Computed values

Within r2SCAN meta-GGA, the (10-13) surface of La2Be2GeSi [P-6m2] is found to have a surface energy per unit area of 1.4 J/m².
Within r2SCAN+rVV10, the (010) facet of BeBr2 [Pca21] is found to have an ionization potential (IP) of 6.9 eV.
Nb8C [Pmn21] was studied in r2SCAN meta-GGA, where its magnetic moment per atom equals 0.0 Bohr magnetons per atom.
La2Co4Cu5Ag [Pmmm] was studied in r2SCAN meta-GGA, where its K0 equals 109 GPa.
Within r2SCAN+rVV10, In2CrTe6 [P-1] is found to have a largest atom-resolved magnetic moment of 3.20 μB, a magnetization of 0.00 T and a min(E_non-FM) − EFM of -16 meV per magnetic atom.
Within r2SCAN meta-GGA, the (101) facet of tetragonal scheelite BiVO4 [I41/a] is found to have an ionization potential (IP) of 6.3 eV.
Within r2SCAN meta-GGA, CrIrSi2 [P21/m] is found to have a largest atom-resolved magnetic moment of 2.16 μB, a magnetization of 0.00 T, a modulus of the electron spin polarization P(EF) of 0.00 % and a min(E_non-FM) − EFM of -107 meV per magnetic atom.
Within r2SCAN+rVV10, Ca2Bi2(PO4)3Cl [P1] is found to have an E_form of -2.5 eV per atom.
Within r2SCAN meta-GGA, CuInO [Pc] is found to have an E_form of -1.0 eV per atom.
Within PBEsol+DMFT at 600 K with a fixed double counting, paramagnetic, TiW2Co [Fm-3m] (double counting: fixed, bands: pbesol, kelvin: 600) is found to have a paramagnetic DMFT band gap of 0.0 eV, a mass enhancement m*/m from DFT+DMFT of 1.46, a γ_DMFT per f.u. of 23.0 mJ/(mol K²), a maximum single-axis long-lived local moment of the paramagnetic phase from DMFT of 0.58 μB and a largest instantaneous local magnetic moment along one axis from DMFT of 1.60 μB.
MgCdSi [P21/m] was studied in r2SCAN meta-GGA, where its magnetic moment per atom equals 0.0 Bohr magnetons per atom.
Within r2SCAN meta-GGA, GeTcO4 [C2/m] is found to have an E_form of -1.7 eV per atom.